InGaNSb(11$\bar{2}$0) surface [P3m1], 3.9 Å thin film by PET-OMat-S (machine-learned potential) → γ$_{surf}$ 0.13 J/m²
chalcopyrite CuGaS2 [I-42d], (110) surface, 7.6 Å film by LDA (remark: doubtful: it includes the strain energy of another functional's geometry) → γ$_{surf}$ 0.76 J/m²
CdMnTe$_{2}$(100) surface [Pmn2$_{1}$], 6.9 Å thin film by PET-OMat-S (machine-learned potential) (remark: not the ground state) → γ$_{surf}$ 0.24 J/m²
ordered Ga$_{0.5}$Al$_{0.5}$P$_{0.75}$As$_{0.25}$(010) surface [Cm], 9.8 Å thin film by MACE-MPA-0 (machine-learned potential) → γ$_{surf}$ 0.67 J/m²
InAlPSb [P3m1], (11-20) surface, 8.5 Å film by WC (remark: doubtful: it includes the strain energy of another functional's geometry) → γ$_{surf}$ 0.30 J/m²
L10 CuNi(110) surface, 5.2 Å thin film by GGA-PBEsol → γ$_{surf}$ 2.34 J/m²
Heusler VCo$_{2}$Si(110) surface, 4.0 Å thin film by RPBE (remark: doubtful: it includes the strain energy of another functional's geometry) → γ$_{surf}$ 1.95 J/m²
theta-Al2O3 [C2/m], (001) surface, 21.9 Å film by PBE+D3(BJ) (remark: doubtful: it includes the strain energy of another functional's geometry) → γ$_{surf}$ 1.94 J/m²; vs expt.: Al2O3 (phase not stated): mean surface energy 0.905 J/m² (polycrystal)
NiAl$_{5}$(001) surface [P2/m], 19.7 Å thin film by EAM (force field) (remark: doubtful: the cells may differ in a second way, such as a distortion that only some of them made, so their differences needn't come from the stated change) → γ$_{surf}$ 1.00 J/m²
NiSi2 [Fm-3m], (111) surface, 12.4 Å film by LDA (remark: doubtful: it includes the strain energy of another functional's geometry) → γ$_{surf}$ 1.32 J/m²
C54 titanium disilicide(001) surface [Fddd], 8.5 Å thin film by r²SCAN (remark: doubtful: it includes the strain energy of another functional's geometry) → γ$_{surf}$ 2.02 J/m²
potarite (PdHg) [P4/mmm], (110) facet, 8.5 Å thin film by LDA → γ$_{surf}$ 1.22 J/m²
metallic silver(001) surface [Fm$\bar{3}$m], 8.1 Å thin film by r²SCAN → γ$_{surf}$ 1.00 J/m²; vs expt.: Ag (Fm-3m): mean surface energy 1.1 J/m²
Li$_{2}$AgCd(100) surface [F$\bar{4}$3m], 6.9 Å thin film by PBE+D3 (remark: doubtful: it includes the strain energy of another functional's geometry) → γ$_{surf}$ 1.06 J/m²
chromium(III) phosphide(11$\bar{2}$0) surface [P6$_{3}$/mmc], 7.6 Å thin film by SevenNet-l3i5 (machine-learned potential) → γ$_{surf}$ 1.31 J/m²
alpha-aluminium(111) surface, 18.7 Å thin film by GGA-PBE → γ$_{surf}$ 0.83 J/m²; vs expt.: Al (Fm-3m): mean surface energy 0.98 J/m²